| formula | symmetry | functional | remark | ΔH_mix relative to La2PtCu3 (Pmm2) and La2PtAg3 (Pmm2) [meV/atom] |
|---|---|---|---|---|
| La4Pt2CuAg5 | Fmm2 | HISS | doubtful: the cell and its end members may not have kept one structure | 15.61 |